First-principles data

The reaction [C4H9O3P]H* + Hf(NMe2)4 → [C4H9O3P]Hf(NMe2)3* + HNMe2 (Hf(NMe2)4 = tetrakis(dimethylamido)hafnium) at a full inhibitor layer of butylphosphonic acid (bound by BuPO3H2 + OH* → PC4H10O3* + H2O; 5.4 per nm²), less one molecule per cell, on amorphous Al2O3 with 7.2 OH/nm² (1.11 nm² cell, gas at 10 Pa) was studied in transition-state theory on rev-vdW-DF2//r2SCAN+rVV10 (remark: not checked against measurements; an upper limit; one patch of a glass that a learned potential made; the reference layer relaxed to a lower form; the slab has a lower form; with estimated vibrations), where its log10(net TOF / s⁻¹) at 150 °C, without competing reactions equals 4.1, its log10(net TOF / s⁻¹) at 250 °C, without competing reactions equals 4.1 and its log10(net TOF / s⁻¹) at 350 °C, without competing reactions equals 4.0.
The reaction O-[C4H12NSi]* + Ru(EtCp)(NC4H4) → O-Ru(NC4H4)* + [C4H12NSi]EtCp (Ru(EtCp)(NC4H4) = (ethylcyclopentadienyl)(pyrrolyl)ruthenium) at a full inhibitor layer of bis(dimethylamino)dimethylsilane (bound by SiMe2(NMe2)2 + H* → SiC4H12N* + C2H7N; 0.7 per nm²) on methylated a-SiO2 representing SiOCH, with surface densities of 2.8 nm⁻² for Si-CH3 and 1.4 nm⁻² for OH (1.45 nm² cell, gas at 10 Pa) was studied in transition-state theory on ωB97M-V//r2SCAN+rVV10 (remark: not checked against measurements; a higher saddle may lie on the way; no saddle was found; one patch of a glass that a learned potential made; the products lie above the transition state; the slab may have a lower form; with estimated vibrations), where its log10(net TOF / s⁻¹) at 150 °C, without competing reactions equals -41.8, its log10(net TOF / s⁻¹) at 250 °C, without competing reactions equals -33.1 and its log10(net TOF / s⁻¹) at 350 °C, without competing reactions equals -27.7.
Within transition-state theory on r2SCAN+rVV10, the reaction O-H* + MoO2Cl2 → O-MoO2Cl* + HCl at a full inhibitor layer of trimethoxy(propyl)silane (bound by Si(nPr)(OMe)3 + H* → SiC5H13O2* + CH4O; 1.8 per nm²) on O-terminated TiN(111) with 1 ML O on the sites of the next N layer and H on 1/3 of the O atoms (1.62 nm² cell, gas at 10 Pa) (remark: not checked against measurements; from a constrained structure, not a true saddle; other bonds change too; the adsorbed precursor is ionized, so this holds only at about one per cell; the products lie above the transition state; with estimated vibrations) is found to have a log10(net TOF / s⁻¹) at 250 °C, without competing reactions of 3.9, a log10(net TOF / s⁻¹) at 400 °C, without competing reactions of 3.5 and a log10(net TOF / s⁻¹) at 550 °C, without competing reactions of 3.0.
The reaction N-H* + Ru(EtCp)2 → N-Ru(EtCp)* + EtCpH (Ru(EtCp)2 = bis(ethylcyclopentadienyl)ruthenium) on amorphous Si3N4 with 4.3×10¹⁴ cm⁻² NH2 and 4.3×10¹⁴ cm⁻² NH (1.16 nm² cell, gas at 10 Pa) was studied in transition-state theory on optB88-vdW//r2SCAN+rVV10 (remark: r2SCAN+rVV10 missed its lab check on sticking probabilities; a higher saddle may lie on the way; a lower path may exist; crowded by its periodic images; its edge-sharing tetrahedra may be unusually reactive; one patch of a glass that a learned potential made; the slab has a lower form), where its log10(net TOF / s⁻¹) at 150 °C, without competing reactions equals -16.2, its log10(net TOF / s⁻¹) at 250 °C, without competing reactions equals -13.4, its log10(net TOF / s⁻¹) at 350 °C, without competing reactions equals -11.4 and its log10(net TOF / s⁻¹) at 450 °C, without competing reactions equals -10.0.
The reaction [C6H5S]* + HfCl4 → Cl* + [C6H5S]HfCl3 at a full inhibitor layer of benzenethiol (bound by PhSH → C6H5S* + ½ H2; 5.4 per nm²) on clean Cu(111) surface (1.48 nm² cell, gas at 10 Pa) was studied in transition-state theory on r2SCAN+rVV10 (remark: not checked against measurements; a higher saddle may lie on the way; an inhibitor lifts off the surface, over an unknown barrier; from a constrained structure, not a true saddle; with estimated vibrations), where its log10(net TOF / s⁻¹) at 150 °C, without competing reactions equals -11.9, its log10(net TOF / s⁻¹) at 250 °C, without competing reactions equals -9.6 and its log10(net TOF / s⁻¹) at 350 °C, without competing reactions equals -8.0.
The reaction Mo(NtBu)2(NMe2)2 → Mo(NtBu)(NMe2)2* + NtBu* (Mo(NtBu)2(NMe2)2 = bis(tert-butylimido)bis(dimethylamido)molybdenum) at a full inhibitor layer of trimethoxy(propyl)silane (bound by Si(nPr)(OMe)3 → SiC5H13O2* + CH2O* + ½ H2; 2.0 per nm²), less one molecule per cell, on clean W(110) surface (1.48 nm² cell, gas at 10 Pa) was studied in transition-state theory on rev-vdW-DF2//r2SCAN+rVV10 (remark: not checked against measurements; a higher saddle may lie on the way; the product can fall back, so it assumes a further step that takes 1 s; the reference layer relaxed to a lower form; with estimated vibrations), where its log10(net TOF / s⁻¹) at 150 °C, without competing reactions equals -10.3, its log10(net TOF / s⁻¹) at 250 °C, without competing reactions equals -10.5 and its log10(net TOF / s⁻¹) at 350 °C, without competing reactions equals -11.9.
Within transition-state theory on r2SCAN+rVV10, the reaction Ru(PhEt)(Et-chd) → Ru(PhEt)* + Et-chd* (Ru(PhEt)(Et-chd) = (1-ethyl-1,4-cyclohexadiene)(ethylbenzene)ruthenium) at a full inhibitor layer of 3-hexyne (bound by hexyne → C6H9* + ½ H2; 3.2 per nm²), less one molecule per cell, on clean Ru(0001) surface (1.57 nm² cell, gas at 10 Pa) (remark: not checked against measurements; from a constrained structure, not a true saddle; the final products' energy is unknown; with estimated vibrations) is found to have a log10(net TOF / s⁻¹) at 150 °C, without competing reactions of -46.2, a log10(net TOF / s⁻¹) at 250 °C, without competing reactions of -37.4 and a log10(net TOF / s⁻¹) at 350 °C, without competing reactions of -31.4.
The reaction MeSH → SMe* + H* (by S-H scission; MeSH = methanethiol) on bare Mo(110) (1.12 nm² cell, gas at 10 Pa) was studied in transition-state theory on optB88-vdW//r2SCAN+rVV10 (remark: r2SCAN+rVV10 missed its lab check on sticking probabilities; with estimated vibrations), where its log10(net TOF / s⁻¹) at 150 °C, without competing reactions equals 4.6, its log10(net TOF / s⁻¹) at 250 °C, without competing reactions equals 4.5, its log10(net TOF / s⁻¹) at 350 °C, without competing reactions equals 4.5 and its log10(net TOF / s⁻¹) at 450 °C, without competing reactions equals 4.5.
Within transition-state theory on HSE06-D3(BJ)//r2SCAN+rVV10, the reaction O-H* + HfCl4 → O-HfCl3* + HCl at a full inhibitor layer of methanesulfonic acid (bound by MeSO3H + OH* → CH3SO3* + H2O; 4.2 per nm²), less one molecule per cell, on amorphous HfO2 with 6.7 OH/nm² (1.19 nm² cell, gas at 10 Pa) (remark: not checked against measurements; one patch of a glass that a learned potential made; the reference layer relaxed to a lower form; with estimated vibrations) is found to have a log10(net TOF / s⁻¹) at 150 °C, without competing reactions of 3.5, a log10(net TOF / s⁻¹) at 250 °C, without competing reactions of 3.9 and a log10(net TOF / s⁻¹) at 350 °C, without competing reactions of 3.5.